Q: What does r²SCAN+rVV10 give for monoclinic neodymium diselenide (P2$_1$/c, No. 14) (remark: 4f levels left out)?
A: The gap slope with pressure is -57.4 meV/GPa, the calculated gap slope with log volume is 4.23 eV, the calculated least direct gap slope with log volume is 3.13 eV and the hydrostatic bulk modulus is 73.8 GPa.

Task: estimate the DFT (r2SCAN) result for trigonal MgP$_2$Zn$_2$ (P$\bar{3}$m1, No. 164).
Answer: gap slope with pressure 14.1 meV/GPa, calculated gap slope with log volume -1.12 eV, calculated least direct gap slope with log volume -2.45 eV and hydrostatic bulk modulus 79.5 GPa

Q: What does DFT (r2SCAN) give for Rb2C2O4 (Pbam)?
A: The gap slope with pressure is -29.7 meV/GPa, the calculated gap slope with log volume is 0.93 eV, the calculated least direct gap slope with log volume is 0.93 eV and the hydrostatic bulk modulus is 31.4 GPa.

Task: estimate the r²SCAN+rVV10 result for monoclinic Ba$_6$SeTe$_5$ (C2/m, No. 12).
Answer: gap slope with pressure -58.7 meV/GPa, calculated gap slope with log volume 1.96 eV, calculated least direct gap slope with log volume 1.80 eV and hydrostatic bulk modulus 33.4 GPa